DFT results

Crystal; Symmetry; Method; Relative energy of the ZrBeSi-type phase in the random-phase approximation [meV/atom]; abs(ΔE_RPA) vs. the ZrBeSi-type phase [meV/atom]
half-Heusler ScPdSb; F-43m; the RPA on a second structure type (on r2SCAN's orbitals); 233; 233